At the PBEsol level, In2PAs in P-4m2 shows an a-axis lattice constant of 4.223 Å, a lattice constant c of 5.969 Å, a volumetric mass density of 5.233 g/cm³, an average distance from each atom to its closest neighbor of 2.572 Å, a minimum distance from P to its nearest neighbors of 2.558 Å and a first-shell P bond distance (max.) of 2.558 Å.
According to GW (G₀W₀@PBEsol), zincblende cadmium sulfide has a calculated VBM–CBM gap of 1.82 eV. When it is measured, the band gap is 2.4 eV (sphalerite).